Calculated properties

formula & space group & theory & remark & result \\
\hline
Pd2CuSb & Fm-3m & r²SCAN & - & elastic constant (C11) 147 GPa; elastic constant (C12) 140 GPa; elastic constant (C44) 51.1 GPa \\
K$_{2}$NaCuF$_{6}$ (potassium sodium copper fluoride) & Fm$\bar{3}$m & r²SCAN & - & elastic constant (C11) 108 GPa; elastic constant (C12) 24.3 GPa; elastic constant (C44) 24.9 GPa \\
CaIn2Si2O8 & P21/c & r²SCAN & - & elastic constant (C46) 11.6 GPa \\
CaCr$_{2}$F$_{12}$ (calcium chromium fluoride) & P$\bar{1}$ & r2SCAN+U+rVV10 & - & elastic constant (C44) 14.7 GPa; elastic constant (C55) 17.3 GPa; elastic constant (C66) 7.5 GPa; elastic constant (C14) -2.7 GPa; elastic constant (C15) 0.7 GPa; elastic constant (C16) -2.3 GPa \\
Fe-Ga compound Fe$_{4}$Ga & I4/m & r²SCAN & elastically unstable & elastic constant (C11) 195 GPa; elastic constant (C12) 152 GPa; elastic constant (C13) 117 GPa; elastic constant (C33) 215 GPa; elastic constant (C44) 67.9 GPa; elastic constant (C66) 78.9 GPa \\
Y$_{2}$HfP$_{3}$ (yttrium hafnium phosphide) & P$\bar{3}$m1 & r²SCAN & - & elastic constant (C11) 204 GPa; elastic constant (C12) 52.3 GPa; elastic constant (C13) 69.2 GPa; elastic constant (C33) 190 GPa; elastic constant (C44) 93.5 GPa; elastic constant (C14) 26.0 GPa \\
TiTaGaC (titanium tantalum gallium carbide) & P$\bar{6}$m2 & r²SCAN & - & elastic constant (C11) 350 GPa; elastic constant (C12) 99.2 GPa; elastic constant (C13) 112 GPa; elastic constant (C33) 301 GPa; elastic constant (C44) 136 GPa \\
Ni3(PO4)2·8H2O & C2/m & r2SCAN+U+rVV10 & - & elastic constant (C44) 31.7 GPa; elastic constant (C55) 54.7 GPa; elastic constant (C66) 23.5 GPa; elastic constant (C15) 10.9 GPa; elastic constant (C25) -1.4 GPa; elastic constant (C35) 5.4 GPa \\
Y$_{3}$PdTe$_{2}$ (yttrium palladium telluride) & C2/m & r2SCAN+rVV10 & - & elastic constant (C44) 34.3 GPa; elastic constant (C55) 37.7 GPa; elastic constant (C66) 29.5 GPa; elastic constant (C15) -15.3 GPa; elastic constant (C25) 13.3 GPa; elastic constant (C35) -1.8 GPa \\
C12H10Dy2O16 & P-1 & r2SCAN+rVV10 & - & elastic constant (C45) 6.9 GPa; elastic constant (C46) 2.1 GPa; elastic constant (C56) 7.1 GPa \\
Sr2RhTeO6 & C2/m & r²SCAN & - & elastic constant (C46) 5.5 GPa \\
Ta-Nb-Al compound Ta$_{8}$Nb$_{2}$Al & P$\bar{1}$ & r²SCAN & - & elastic constant (C45) 11.4 GPa; elastic constant (C46) -9.2 GPa; elastic constant (C56) -1.1 GPa \\